When Mo2MnB2 (No. 127) is calculated with r²SCAN, the shear elastic modulus is 191 GPa and the Young's modulus E is 467 GPa.